Computed values

crystal, space group, case, method, mean voltage of filling it with K [V]
trigonal Cr3 Fe2 K2 O9, #164, element: K, r²SCAN+U, 1.86